Computed values

Compound, Symmetry, Theory, Energy offset between the first and second valence bands [eV]
HgZnTe2, "I-42d, No. 122", r2SCAN+rVV10, 0.00
NH4PO2F2, "Pnma, No. 62", r2SCAN+rVV10, 0.00
LiBaAlAs2, C2/m, r2SCAN, 0.01
Li8P2S, Immm, r2SCAN, 0.08
Ra2BiScO6, "Fm-3m, No. 225", r2SCAN, 0.00
BiTeBr (bismuth tellurobromide), "P3m1, No. 156", r2SCAN+rVV10, 0.56
GeF2, C2/c, r2SCAN+rVV10, 1.53
BaCa2Te3, "P-3m1, No. 164", r2SCAN+rVV10, 0.02
FrBiS2, "R-3m, No. 166", r2SCAN+rVV10, 0.65
NaAuH3, "P-1, No. 2", r2SCAN+rVV10, 0.36
RbLuF4, "Cmcm, No. 63", r2SCAN, 0.00
AgH2F3, "C2/c, No. 15", r2SCAN, 0.00